First-principles data

DFT (LDA) predicts that trigonal CTi2 [No. 166] has an E_form of -0.72 eV atom⁻¹.
MS1 predicts that AlBiInP [No. 26] has an E_form of -0.14 eV atom⁻¹.
DFT-r2SCAN predicts that Ge2Ir2Sr [No. 69] has a theoretical electronic band gap of 0.00 eV.
PET-MAD-S 1.6 (machine-learned potential) gives MoTi3 [No. 71] a K0 of 137 GPa.
PET-OMat-S+D3(BJ) (machine-learned potential) gives SbN9 [R-3] (at 2 GPa) a cell volume per atom of 13.3 Å³/atom.
PET-OMAD-S (machine-learned potential) predicts that BrCa2P [No. 166] has a K0 of 36 GPa.
DFT-HSE06 gives Ni2SrZr [No. 123] an elastic stiffness coefficient c13 of 29.93 GPa, an elastic stiffness coefficient c33 of 142.0 GPa, an elastic stiffness coefficient c44 of 19.58 GPa, a Poisson's ratio (Hill) of 0.293, a longitudinal sound velocity vl (polycrystalline) of 4.353 km s⁻¹ and an aggregate shear-wave velocity VS of 2.354 km s⁻¹.
DFT-r2SCAN predicts that GeMo2Si7W2 [No. 107] (1.5 GPa) has a minimum optical phonon frequency ω_min at the Γ point (imaginary modes negative) of 156.6 cm^-1.
DFT-PBEsol predicts that Rb3SO4F [P-43m] (remark: doubtful) has a hole eff. mass (directional harmonic avg.) of 3.560 m_0.
DFT-r2SCAN predicts that CaLaSe2 [R-3m] has a phonon-limited basal-plane resistivity at 300 K of 37.90 micro-ohm cm, a 300 K lattice-scattering resistivity along c of 49.69 micro-ohm cm, an electron-phonon coupling strength λ of 0.412 and an electron mean free path at 300 K of 5.169 nm.
r²SCAN+SOC gives C3Si4Sn3 [No. 160] (ε_biax = +3% in the (0001) plane) a cell volume per atom of 18.8 Å³/atom.
DFT (LDA) gives As3B7P2Sb2 [No. 160] (ε_biax = +1.2% in the (11-20) plane) a theoretical electronic band gap of 0.34 eV.